{"compound": "Ba4Ga2HfTeO12", "space_group": "C2/m, No. 12", "method": "DFT (r2SCAN)", "ρ [g/cm3]": 7.27, "energy relative to competing phases [meV per atom]": 23, "cohesion energy [eV atom⁻¹]": 5.49}
{"compound": "Pt3Ag2Au4", "space_group": "Cm, No. 8", "system": "(001) surface", "method": "PET-MAD, on structures that it relaxed and DFT didn't", "remark": "on the PtAgAu side of (001), O next to Ag and Pt, H to Pt", "E_ads(dissociated H2O, adjacent fragments, MLIP//MLIP) [eV]": 0.03}
{"compound": "Ga17As15", "space_group": "I-43m", "system": "(110) surface", "method": "PET-MAD", "E_ads(H2, molecular) (MLIP energies and geometries) [eV]": -0.16}
{"compound": "Ti2SiTe6", "space_group": "P-31m, No. 162", "method": "r2SCAN+rVV10", "atomic volume [Å³/atom]": 27.8}